Simulation summary

* BaO6SrTi2(100) surface (I4mm, No. 107), terminated by a half-occupied layer of O over BaSrTi2O2: DFT (r2SCAN) surface energy γ 1.22 J/m²
* Pd3Ge (Cmcm), (001) surface, ending in Pd over PdGe: DFT (r2SCAN) surface energy γ 1.41 J/m²
* PuSn3 (Pm-3m), (110) surface, ending in half a plane of PuSn over 2 Sn: DFT (r2SCAN) surface energy γ 0.77 J/m²
* Cu2S4SnZn(001) surface (I-42m, No. 121), terminated by a half-occupied layer of Cu over 2 S: DFT (r2SCAN) surface energy γ 0.41 J/m²
* Cu4InY(110) surface (F-43m, No. 216), terminated by a half-occupied layer of Cu over YCu2In: DFT (r2SCAN) surface energy γ 1.56 J/m²
* hollandite-type AgMn4O8(310) surface, terminated by O over 2 O: DFT (r2SCAN) surface energy γ 0.75 J/m²
* anti-CdCl2-type CY2(0001) surface, terminated by Y over C: r2SCAN+rVV10 surface energy γ 0.98 J/m²
* Ba2FeNi2N2 (Cmce), (110) surface, ending in BaNi over N: DFT (r2SCAN) surface energy γ 1.08 J/m²